Calculated properties

- melt-quenched amorphous InGaZnO₄ (quench rate 270 K/ps), O atom (bonded to 1 In, 1 Ga and 2 Zn; 2.66 Å from the defect) at interstitial H (charge -1; as H on metal; nearest metals Ga at 1.6 Å, Zn at 2.5 Å, Zn at 2.8 Å, Ga at 3.1 Å and Ga at 3.2 Å): LAK on r2SCAN geometries (remark: such values missed their lab check; a learned potential made the glass; usually not the lowest form at this charge) ¹⁷O NMR quadrupolar coupling parameter C_Q 3.61 MHz